Simulation summary

crystal & case & functional & remark & result \\
\hline
Mo(110) with adsorbed cyclo-C(CH₃)(O)CHCHCHCHCH & - & r2SCAN+rVV10//rev-vdW-DF2 & the same calculation in rev-vdW-DF2 missed its lab check & E_f [CH₄(g)/H₂O(g)/H₂(g) reference] 4.94 eV \\
the gas-phase dissociative electron attachment e⁻ + ZnCl(OPh) → ZnCl⁻ + OPh & - & B2GP-PLYP-D3(BJ)//ωB97X-D3(BJ) & not checked against measurements; spin-contaminated & minimum energy thermochemically required for the reaction at 0 K 0.99 eV \\
α-quartz SiO2(0001) with 9.7 F per nm² & etch step (*O)2SiF2 + CF2(g) → (*O)SiF2-CF2-*O (CF2 inserting into the Si-O back bond), 1.44 nm² cell & HSE06-D3(BJ)//r2SCAN+rVV10 & r2SCAN+rVV10 missed its lab check on barriers & activation barrier relative to the adsorbed reactants 0.83 eV; transition-state energy relative to the separated reactants 0.64 eV; backward activation energy Ea,b 1.24 eV; overall barrier height (largest energy of any state relative to any preceding state) 0.83 eV \\
a-InGaZnO (In:Ga:Zn = 1:4:1) & O atom (bonded to 2 In, 1 Ga and 1 Zn at 2.07 to 2.25 Å), defect-free quenched configuration #1 & DFT-r2SCAN & such values missed their lab check; a learned potential made the glass & ¹⁷O quadrupole coupling constant (C_Q) -1.64 MHz; electric field gradient asymmetry parameter 0.57 \\